Calculated properties

r2SCAN+U shifted to the HSE06 gap run on monoclinic La2NiGeO6 (space group C2/m) finished: static refractive index n(0) = 2.09, high-frequency dielectric constant ε_∞ = 4.38, refractive index n (λ = 589 nm) = 2.13, static electronic birefringence = 0.045, refractive-index anisotropy at 589 nm = 0.047, Abbe number V_d = 39